RbUSe2 [P63/mmc] | r²SCAN+rVV10 | site moments (U) 2.66 μB | site moments (Se) -0.04 μB
Sc2CoGeSi [C2/m] | DFT (r2SCAN) | nearest neighbours (Co–Si) 2.26 Å | nearest neighbours (Co–Ge) 2.47 Å | nearest neighbours (Sc–Si) 2.71 Å | nearest neighbours (Sc–Ge) 2.73 Å